When an O atom (bonded to 2 In and 1 Ga at 1.84 to 2.21 Å) in amorphous oxide of In and Ga in the atomic ratio 2:1 (defect-free, quenched sample 5) is calculated with r2SCAN (remark: such values missed their lab check; a learned potential made the glass), the ¹⁷O QCC (C_Q) is 5.40 MHz and the quadrupolar asymmetry is 0.23.

When the reaction Sc(CH3NCH2)(N(CH3)2)* → Sc(N(CH3)2)* + CH3NCH2* on Sc/Si-terminated ScSi(010) (axes c < a < b) is calculated with harmonic transition-state theory on optB88-vdW//rev-vdW-DF2 (remark: the same calculation in rev-vdW-DF2 missed its lab check on barriers), the decadic logarithm of the forward rate coefficient in s⁻¹ at 200 °C is -8.4, the decadic logarithm of the forward rate coefficient in s⁻¹ at 300 °C is -4.6, the decadic logarithm of the forward rate coefficient in s⁻¹ at 400 °C is -1.9 and the base-10 logarithm of the per-site reverse rate constant in s⁻¹ at 300 °C and unit coverages is 9.5.

When the Sr_{Zr}–Al_{Zr} center in baddeleyite (zirconium oxide) (charge -3, atom: O with 1 Al at 1.81 Å, 1 Zr at 2.02 Å and 1 Sr at 2.39 Å, 1.8 Å from the defect) is calculated with r2SCAN, the ground-state Bader charge of O is -1.44 e and the O Bader charge variation ΔQ with respect to the perfect lattice is -0.14 e.

We ran r²SCAN+rVV10 + transition-state theory with a kT/h prefactor on the dangling orbital on indium coordinated by two P and one O in the vicinity of the interface that Al2O3 forms with the In-terminated (001) surface of InP (0.4 Å into the InP from interface 2, the lower cation-terminated (001) face of InP against Al2O3, total charge 0, reaction: In-H + H′2 → In-H′ + HH′) (remark: one path at one site in one model; not checked against measurements) and found that its lg(kf/s⁻¹), ZPE-corrected, at 125 °C is 5.0 and its lg(kf/s⁻¹), ZPE-corrected, at 400 °C is 8.5.

When an ordered monolayer of the aminosilane C12H29NSi (O-H* + R-SiMe2(NMe2) → O-SiMe2R* + HNMe2, R = octyl) on hydroxylated wurtzite ZnO(0001), with 5.6 bridging OH per nm² is calculated with optB88-vdW on rev-vdW-DF2 geometries (remark: this kind of calculation missed its lab check; the polar slab has an unscreened field), the grafting density that minimizes the energy per molecule (candidates 2.22 and 2.77) is 2.77 molecules/nm².

When the band of the O-H stretch of hydrogen-bonded OH bonded to two Hf (the lower in wavenumber of 2 such; one mode per cell) at the reacting site before the step O-H* + O-HfCl3* → (O)2HfCl2* + HCl (earlier: HfCl4 binds at O-H and loses Cl as HCl; one surface proton had also moved) on hydroxylated monoclinic HfO2(001), with 7.6 bridging OH per nm² (1.1 nm² cell) is calculated with rev-vdW-DF2, the avg. bond length (stretching bonds) is 1.008 Å.

We ran RPBE//r²SCAN+rVV10 on the reaction H2S(g) → SH* + H* (dissociative adsorption; SH goes to the In atom and H to the P atom) at two top atoms that face each other across a trough (bare In and bare P) on clean InP(110) (1.47 nm² cell) (remark: r2SCAN+rVV10 missed its lab check on barriers) and found that its transition-state energy above the adsorbed reactants is 0.20 eV, its energy of the transition state with respect to the infinitely separated reactants is -0.12 eV and its reverse activation barrier Ea,r is 0.26 eV.

We ran rev-vdW-DF2 on the band of the Mo-O stretch of O bonded to Mo and W (mixed with the W-O stretch of O bonded to Mo and W; one mode per cell) at the reacting site after the step MoO2Cl2 → MoO2Cl* + Cl* on clean W(110) (1.1 nm² cell) (remark: not checked against measurements; the product may have lower forms) and found that its IR intensity per cell with the field normal to the surface is 2.5 km/mol.

We ran LAK on r²SCAN geometries on an O atom (bonded to 3 In and 1 Zn; 3.84 Å from the defect) at an O vacancy (charge +2; the missing O was bonded to 2 In and 2 Zn; nearest metals In at 2.4 Å, In at 2.4 Å, Zn at 2.6 Å, Zn at 3.4 Å and Zn at 3.5 Å) in amorphous indium gallium zinc oxide with an atomic ratio of In:Ga:Zn = 2:1:3 (remark: such values missed their lab check; a learned potential made the glass) and found that its ¹⁷O QCC (C_Q) is 2.09 MHz.

When NH2NH adsorbed on the MeCp-precovered Rh(211) surface (1.7 MeCp/nm²) (1.78 nm² cell) is calculated with rev-vdW-DF2 (remark: this method missed its lab check on clean surfaces; the layer has a lower arrangement that the search missed), the E_f (vs. NH3(g), H2(g)) is 0.55 eV.

When the aqueous cleavage of the Si-O bond of Si(OH)3-OH by OH⁻ with N(CH3)4⁺ (3 further explicit waters, etchant at 1 mol/L, its parts already together, associative path) is calculated with ωB97M-V/C-PCM//B3LYP-D4 (remark: this method missed its lab check), the Δ‡G at 25 °C (greatest increase from the reactants or any preceding local minimum) is 48.4 kJ mol⁻¹ and the log₁₀(k_TST/s⁻¹) per bond (25 °C, [preassociated etchant] = 1 M) is 4.3.

When interstitial S in the Nb(110) subsurface (1.6 S atoms/nm², most stable site up to 2.15 Å deep) is calculated with rev-vdW-DF2 (remark: a host atom moved far off its site), the largest host-lattice atomic displacement u_max is 1.32 Å and the elastic strain energy stored in the host lattice is 2.41 eV.